Calculated properties

| formula | symmetry | case | theory | remark | result |
|---|---|---|---|---|---|
| baddeleyite-type hafnia | - | Cu–Ca defect pair (Cuᵢ–Ca(Hf)), charge state +1 | r2SCAN | such values missed their lab check | initial-state O 1s core-level shift (CLS, binding-energy scale) from pristine bulk for one atom in the shell 2.8 Å from the defect center, higher in value of the shell's 2 site classes 1.57 eV; O 1s XPS binding energy shift from the pristine host (initial-state approximation, one atom 3.2 Å away from the defect center) -0.17 eV; O 1s XPS binding energy shift from the pristine host (initial-state approximation, one atom 3.3 Å away from the defect center) -0.34 eV; O 1s XPS binding energy shift from the pristine host (initial-state approximation, one atom 3.6 Å away from the defect center) 0.36 eV; O 1s XPS binding energy shift from the pristine host (initial-state approximation, one atom 4.1 Å away from the defect center) 0.36 eV; O 1s XPS binding energy shift from the pristine host (initial-state approximation, one atom 5.4 Å away from the defect center) 0.48 eV |
| α-cristobalite SiO2(101) with 4.9 single silanols per nm² | - | band of the Si-O stretch of OH bonded to Si (mixed with the bend of OH bonded to Si; motion of the slab's own bonds; 8 modes per cell) at the reacting site before the step O-H* + SiPh(OMe)3 → O-SiPh(OMe)2* + MeOH, 1.6 nm² cell | PBEsol | - | bond length averaged over the stretching bonds 1.641 Å |
| reactant complex (RC) for the abstraction Al(C₂H₅)₃(g) + CF₃(g) → Al(C₂H₄)(C₂H₅)₂(g) + CHF₃(g) | - | 2S+1 = 2 | ωB97X-D3(BJ) | - | relative entropy at 298 K and 1 bar (vs. separated reactants) -139.3 J/(mol K); Hirshfeld partial charge summed over the first reactant's atoms -0.14 e; summed atomic spin populations Σρ_spin of the reactant 1 fragment 0.03 |
| Si(111), with one OH on each top Si atom | - | band of the O-H stretch of weakly hydrogen-bonded OH bonded to Si (mixed with the O-H stretch of OH bonded to Si; one mode per cell) at the reacting site after the step O-H* + SiMe3(NMe2) → O-SiMe3* + HNMe2, 1.2 nm² cell | r²SCAN+rVV10 | an idealized termination; the product may have lower forms | band position (harmonic approximation) 3762 cm-1; ω_harm (D in place of H) 2739 cm-1 |
| second transition state in the aqueous oxidation of the Si-Si bond of SiF₃-SiH₃ (a cluster model of silicon) by ClO⁻ | - | 3 further explicit waters, etchant at 1 mol/L, multistep oxidation; at this point: 2 Si-O bonds form, Si-Si breaks, O-Cl breaks and 2 H transfers | B3LYP-D4/C-PCM | - | length of the Si–Si bond to the leaving group 2.402 Å; imaginary-mode frequency νi (magnitude) 492 cm-1; interatomic distance r(Si-O) for the developing bond 2.052 Å; ∠(incoming group···central atom–leaving group) 80 degrees |
| ZrCp(NMe2)3 adsorbed on amorphous Al2O3 with 7.2 F per nm² | - | coverage 0.45 per nm², intact | r²SCAN+rVV10 | one small patch, and a learned potential made the glass; the surface is metastable, as it has a lower form; a bond of the surface opens | energy cost of deforming the surface to its adsorbed geometry 1.49 eV; ΔE_def of the adsorbate 0.98 eV; adsorbate-surface interaction energy E_int at the adsorbed geometry -4.86 eV; nonlocal dispersion contribution to the adsorption energy -0.72 eV |
| Mo(allyl)Cp(CO)2/O₂/H₂ thermal ALD process for Mo on Mo(111) | - | doses: 10 Pa for 2 s then 100 Pa for 10 s then 100 Pa for 10 s, with 5 s purges | a mean-field microkinetic model on rev-vdW-DF2 (worse than guessing on published processes) | this model missed its lab check; the precursor already loosens a ligand as it lands; the model has no sink for the precursor's carbon, so any that stays limits growth; saturation is unsure, as dense layers rebuild the surface; rests on which adsorbates are assumed to crowd each other; the precursor may go on decomposing, so the real window may end far lower; the film may be impure | ALD window start temperature (temperature scan 50 to 400 °C) 300 °C |
| a-InZnO (In:Zn = 1:2) | - | O atom (neighbours Zn at 1.92 Å (which has 3 O), Zn at 1.93 Å (4 O), Zn at 1.97 Å (4 O), Zn at 2.13 Å (5 O); 3.31 Å from the defect) at an O vacancy (charge +2; the missing O was bonded to 1 In and 3 Zn; nearest metals Zn at 2.3 Å, In at 2.4 Å, Zn at 2.8 Å, Zn at 2.9 Å and Zn at 3.0 Å) | LAK with a full core hole on r²SCAN geometries | such values missed their lab check; a learned potential made the glass | change in oxygen K-edge X-ray absorption onset energy from that of the same atom without the defect -0.69 eV; O K-edge XAS spectral centroid relative to that of the same atom in the absence of the defect -0.19 eV |
| bare (0001)-oriented ruthenium surface | - | Al atom (bonded to 3 Ru of the surface) of the adsorbed product of the step AlMe2* → AlMe* + Me* (earlier: AlMe3 monomer dissociates at its bond to Me), θ = 0.99 nm⁻² | r²SCAN on r²SCAN+rVV10 geometries | one Me had left the Al atom beforehand, which the equation doesn't show; the product may have lower forms | ground-state Bader charge of Al 1.01 e; Q_Bader of Al (final state, incl. core-hole charge) 0.24 e; extra electrons in the adsorbate's Bader volumes with the core hole relative to the ground state (overestimate of charge transfer) 1.74 |
| F_N near the Al₂O₃/GaN(0001) interface | - | in the GaN, 6.2 Å away from interface 1 with Al₂O₃, gallium face (0001) | HISS | one site in one model; the same calculation in HSE06 missed its lab check | ε(+2/0) − E_VBM, GaN 3.08 eV |
| Ge(100)-(2×1):H with one H per dimer atom | - | etch step (*Ge)2(*GeH)GeF + F2(g) → (*Ge)(*GeH)GeF2 + *GeF (F2 breaking the Ge-Ge back bond), periodic slab with a lateral area of 1.28 nm² | RPBE//r²SCAN+rVV10 | not checked against measurements | ΔE_rxn from isolated reactants to product -5.10 eV |
| amorphous indium gallium zinc oxide with an atomic ratio of In:Ga:Zn = 1:4:1 | - | In atom (bonded to 5 O; to 6 O without the defect; 3.15 Å from the defect) at interstitial H (charge +1; as a hydroxyl; nearest metals Ga at 2.4 Å, Ga at 2.4 Å, Zn at 2.4 Å, Ga at 2.8 Å and Zn at 3.1 Å) | r2SCAN | such values missed their lab check, which had only other elements; a learned potential made the glass | ¹¹⁵In quadrupole coupling C_Q (eQV_zz/h) 205 MHz; electric-field-gradient (EFG) asymmetry η 0.58 |
| β-ZrF4(100) | - | ligand transfer F* + SiFCl3 → Cl* + SiF2Cl2, which hands Cl to a top Zr atom (originally bonded to 6 F), 1.54 nm² cell | r²SCAN+rVV10 | the product has a lower form | change in zero-point energy from the separated reactants to the separated products 0.02 eV |
| hydroxylated cubic bixbyite In₂O₃(111) (3.4 bridging OH/nm²) | - | surface In atom (bonded to 5 O; 1.4 Å below the adsorbate-free surface's top heavy atom) beside reacted HCl (split into Cl (on In) and H (on O)), θ = 0.56 nm⁻² | r²SCAN+rVV10 | other products may be lower | smallest bonded In–O distance 2.13 Å; longest In–O bond 2.25 Å |
| monoclinic zirconium dioxide | P2₁/c, no. 14 | Hf–Cl defect pair (Hf(Zr)–Cl(O)), charge state +1, at the O site coordinated by 3 Zr at 2.05–2.16 Å | r2SCAN | such values missed their lab check | O 1s XPS binding energy shift from the pristine host (initial-state approximation, one atom 5.0 Å away from the defect center) 0.32 eV; O 1s XPS binding energy shift from the pristine host (initial-state approximation, one atom 5.4 Å away from the defect center) 0.39 eV |
| AlCp adsorbed on Al-terminated NiAl(100) | - | - | detailed balance with unit sticking on r²SCAN+rVV10//rev-vdW-DF2 | the same calculation in rev-vdW-DF2 missed its lab check on binding energies; an adsorbate's ring lies on the surface, and has nearly left its metal | log10 of the desorption rate constant in s⁻¹ at 200 °C -11.6; log10 of the desorption rate constant in s⁻¹ at 300 °C -6.4; log10 of the desorption rate constant in s⁻¹ at 400 °C -2.8 |
| anatase TiO2 | I41/amd | vanadium (V, which isn't a vacancy) on Ti's site, net spin 1 μB at charge 0 and 2 μB at charge -1 | HSE06 | the host also self-traps holes; such values missed their lab check | PL FWHM (0 K, hole capture, initial charge -1) 0.55 eV |
| amorphous indium gallium zinc oxide with an atomic ratio of In:Ga:Zn = 1:3:2 | - | O atom (bonded to 2 In and 1 Ga at 1.80 to 2.13 Å), pristine, quenched model 6 | r2SCAN | such values missed their lab check; a learned potential made the glass | ¹⁷O quadrupolar coupling constant C_Q 4.12 MHz; electric-field-gradient (EFG) asymmetry η 0.54 |
| beta-gallium(III) oxide | C2/m, no. 12 | O–Zr defect pair (Oᵢ–Zr(Ga)), charge 0, spin 1/2, on the Ga site with 6 O at a mean 2.00 Å, about C1 symmetry, nucleus: O with 2 Ga at 1.86 to 1.92 Å, 1 O at 2.05 Å and 1 Zr at 2.06 Å, 2.05 Å from the atom with the most spin | r²SCAN on HSE06 geometries | this charge is never the stable one | ¹⁷O quadrupolar coupling constant CQ -2.37 MHz; net spin within the atom's Voronoi cell 0.263 electrons |
| amorphous indium gallium zinc oxide with an atomic ratio of In:Ga:Zn = 1:1:2 | - | In atom (bonded to 5 O; 2.66 Å from the defect) at interstitial H (charge +1; as a hydroxyl; nearest metals Zn at 2.5 Å, Zn at 2.5 Å, In at 2.7 Å, In at 2.7 Å and In at 2.7 Å) | HSE06 on r²SCAN geometries | such values missed their lab check, which had only other elements; a learned potential made the glass; includes a lasting rearrangement of the glass | ¹¹⁵In quadrupole coupling C_Q (eQV_zz/h) -268 MHz |
| hexagonal La2O3 | P-3m1 | Al on La's site next to N on O's site, charge -1, at a 4-fold site of O, C1 but nearly Cs symmetry, local vibrational mode: the highest of 4, shared by the defect's Al and N | r2SCAN | - | fraction of the mode's kinetic energy localized on the defect's N atom 0.72; fraction of the mode's kinetic energy localized on the defect's Al atom 0.21; squared amplitude of the normalised mass-weighted eigenvector on one O atom at a distance of 1.84 Å from the defect Al 0.03; inclination to the c axis of the motion of the nitrogen atom in the defect 78 degrees |
| reaction Zr(cyclo[C(CH3)CHCCHCH])(MeCp)* → Zr(MeCp)* + cyclo[C(CH3)CHCCHCH]* on Al-terminated D023-ZrAl3(110) | - | - | harmonic transition-state theory on optB88-vdW//rev-vdW-DF2 | the same calculation in rev-vdW-DF2 missed its lab check on barriers; an adsorbate's ring lies on the surface, and has nearly left its metal; the saddle has no imaginary mode on a rigid slab; the barrier may be too low, as DFT didn't follow the whole path; DFT didn't follow the whole path | log10 k_fwd (s⁻¹) at 200 °C 1.8; log10 k_fwd (s⁻¹) at 300 °C 3.8; log10 k_fwd (s⁻¹) at 400 °C 5.2 |
| tantalum disilicide (TaSi₂) | P6₂22, no. 180 | unsupported 0.66-nm-thick nanosheet with (0001) faces, made, number of atomic layers N = 3 | PBEsol on rescaled r²SCAN geometries | not checked against measurements | per-atom excess energy E_exc vs. bulk (0 K) 0.709 eV/atom; energy relative to bulk, normalised to the nominal surface area (T = 0 K) 2.59 J/m2 |
| the product complex of the gas-phase ligand exchange TiHI3 + AlH3 → TiH2I2 + AlH2I | - | singlet | PW6B95-D3(BJ)//ωB97X-D3(BJ) | not checked against measurements | H_rel (298 K, separated reactants as zero) -139.2 kJ/mol |